First-principles data

At the LAK on r2SCAN geometries level, an O atom (bonded to 1 Ga and 3 Zn; 3.01 Å from the defect) at an O vacancy with one H 2.3 Å away (charge -1; as H on metal; the missing O was bonded to 1 Ga and 3 Zn; the metals nearest to the vacant site are Zn at 1.3 Å, Ga at 1.5 Å, Zn at 2.0 Å, Zn at 2.4 Å and Zn at 3.5 Å) in amorphous GaZnO_x (Ga/Zn = 1/5) (remark: such values missed their lab check; a learned potential made the glass; metals trap two of the electrons, and in HSE06 such forms are almost never as stable as charge +1) shows a ¹⁷O quadrupolar coupling constant C_Q of 2.32 MHz. According to HSE06 on r2SCAN geometries, an O atom (neighbours Zn at 1.92 Å (which has 3 O), Zn at 1.98 Å (4 O), In at 2.15 Å (6 O); 2.23 Å from the defect) at an O vacancy with one H 3.9 Å away (charge -1; as H on metal; the missing O was bonded to 1 In and 3 Zn; the metals nearest to the vacant site are Zn at 1.5 Å, Zn at 1.7 Å, Zn at 1.8 Å, Zn at 2.6 Å and Zn at 2.9 Å) in amorphous InZnO_x (In/Zn = 1/3) (remark: such values missed their lab check; a learned potential made the glass; metals trap two of the electrons, and in HSE06 such forms are almost never as stable as charge +1) has a ¹⁷O quadrupolar coupling constant C_Q of 4.71 MHz and an asymmetry η_Q of the quadrupole coupling tensor of 0.78. According to LAK on r2SCAN geometries, an O atom (bonded to 2 In and 1 Zn; 3.21 Å from the defect) at an O vacancy with one H 2.2 Å away (charge -1; as H on metal; the missing O was bonded to 2 In and 1 Ga; the metals nearest to the vacant site are In at 1.4 Å, In at 1.9 Å, Ga at 2.9 Å, Zn at 3.0 Å and Ga at 3.1 Å) in underdense amorphous InGaZnO₄ of density 5.53 g/cm³ (remark: such values missed their lab check; a learned potential made the glass; it may ionize in a larger cell; metals trap two of the electrons, and in HSE06 such forms are almost never as stable as charge +1) has a ¹⁷O quadrupolar coupling constant C_Q of 4.21 MHz. At the r2SCAN level, an O atom (bonded to 2 In and 1 Ga at 1.83 to 2.12 Å) in amorphous InGaZnO_x (In/Ga/Zn molar ratio 4/1/1) (non-defective cell, melt-quench realization 6) (remark: such values missed their lab check; a learned potential made the glass) shows a ¹⁷O quadrupolar coupling constant C_Q of 6.26 MHz and an asymmetry η_Q of the quadrupole coupling tensor of 0.37. At the r2SCAN level, an O atom (bonded to 1 In and 3 Zn; 3.83 Å from the defect) at an O vacancy holding two H (charge +2; as one H on metal and a hydroxyl; the missing O was bonded to 4 Zn; nearest metals Zn at 1.9 Å, Zn at 2.0 Å, Zn at 2.2 Å, Zn at 2.4 Å and Zn at 2.7 Å) in amorphous In-Zn oxide (In:Zn = 1:5) (remark: such values missed their lab check; a learned potential made the glass) shows a ¹⁷O quadrupolar coupling constant C_Q of 2.66 MHz and an asymmetry η_Q of the quadrupole coupling tensor of 0.74. According to r2SCAN, an O atom (bonded to 3 In; 3.72 Å from the defect) at interstitial H (charge +1; as a hydroxyl; nearest metals In at 2.4 Å, In at 2.6 Å, Zn at 2.8 Å, In at 2.8 Å and In at 2.8 Å) in amorphous InZnO_x (In/Zn = 5/1) (remark: such values missed their lab check; a learned potential made the glass) has a ¹⁷O quadrupolar coupling constant C_Q of 4.95 MHz and an asymmetry η_Q of the quadrupole coupling tensor of 0.78. At the HSE06 on r2SCAN geometries level, an O atom (bonded to 3 Ga at 1.81 to 1.91 Å) in amorphous InGaO_x (In/Ga = 1/5) (non-defective cell, melt-quench realization 6) (remark: such values missed their lab check; a learned potential made the glass) shows a ¹⁷O quadrupolar coupling constant C_Q of 5.17 MHz. At the HSE06 on r2SCAN geometries level, an O atom (bonded to 2 Ga and 2 Zn at 1.85 to 2.17 Å) in amorphous InGaZnO_x (In/Ga/Zn molar ratio 1/2/1) (non-defective cell, melt-quench realization 8) (remark: such values missed their lab check; a learned potential made the glass) shows a ¹⁷O quadrupolar coupling constant C_Q of -2.19 MHz. At the r2SCAN level, an O atom (bonded to 2 In and 2 Zn at 1.98 to 2.21 Å) in amorphous InZnO_x (In/Zn = 1/2) (non-defective cell, melt-quench realization 6) (remark: such values missed their lab check; a learned potential made the glass; the sign means little, as η is near 1) shows a ¹⁷O quadrupolar coupling constant C_Q of 2.75 MHz and an asymmetry η_Q of the quadrupole coupling tensor of 0.97. At the HSE06 on r2SCAN geometries level, an O atom (bonded to 2 Ga and 1 Zn; 3.32 Å from the defect) at an O vacancy (charge +2; the missing O was bonded to 2 Ga and 1 Zn; nearest metals Zn at 2.5 Å, Ga at 2.9 Å, Ga at 2.9 Å, Zn at 2.9 Å and Ga at 3.1 Å) in amorphous GaZnO_x (Ga/Zn = 1/1) (remark: such values missed their lab check; a learned potential made the glass; includes a lasting rearrangement of the glass) shows a ¹⁷O quadrupolar coupling constant C_Q of 4.63 MHz. At the LAK on r2SCAN geometries level, an O atom (bonded to 3 In; 2.98 Å from the defect) at an O vacancy holding two H (charge +2; as one H on metal and a hydroxyl; the missing O was bonded to 2 In and 2 Ga; nearest metals Ga at 1.9 Å, Ga at 2.4 Å, In at 2.5 Å, In at 3.0 Å and In at 3.4 Å) in amorphous In-Ga-Zn oxide (In:Ga:Zn = 2:3:1) (remark: such values missed their lab check; a learned potential made the glass) shows a ¹⁷O quadrupolar coupling constant C_Q of 5.83 MHz. According to r2SCAN, an O atom (bonded to 2 Ga and 1 Zn; 2.79 Å from the defect) at an O vacancy (charge 0; the missing O was bonded to 3 Ga and 1 Zn; nearest metals Ga at 1.4 Å, Ga at 1.8 Å, Zn at 2.6 Å, Ga at 2.8 Å and Ga at 3.5 Å) in amorphous Ga-Zn oxide (Ga:Zn = 5:1) (remark: such values missed their lab check; a learned potential made the glass; includes a lasting rearrangement of the glass) has a ¹⁷O quadrupolar coupling constant C_Q of 5.78 MHz and an asymmetry η_Q of the quadrupole coupling tensor of 0.39.